TASK gives a V_O–Cl complex near the interface of Al₂O₃ with As-terminated In₀.₅Ga₀.₅As(001) (1.0 Å inside the amorphous Al₂O₃ layer from interface 1, the top As-terminated (001) In₀.₅Ga₀.₅As face) (remark: one site in one model; one charge is only metastable; the same calculation in HSE06 missed its lab check) an ε(+1/0) − E_VBM, In₀.₅Ga₀.₅As of 0.90 eV. HISS predicts that Ga vacancy near the pseudomorphic In₀.₅Ga₀.₅As/InP(001) interface (d = 5.2 Å from interface 1 into In₀.₅Ga₀.₅As, NN: 4 As) (remark: one site in one model; a metastable level in HSE06; the defect moves or rebonds away from this site; a broken-symmetry spin state; the same calculation in HSE06 missed its lab check) has an ε(0/-1) − E_VBM, In₀.₅Ga₀.₅As of 0.55 eV.